Compound & Space group & Theory & avg. distance from Cs to its 6 NNs [angstrom] \\
\hline
CsInI2 & C2/c & r²SCAN & 3.838 \\